First-principles data

Calculations on the gas-phase reaction GaH2(NMe2) → GaH + HNMe2 with CCSD(T)//PBE0-D3(BJ) (remark: not checked against measurements) yield a reaction enthalpy at 298 K of 116.8 kJ/mol.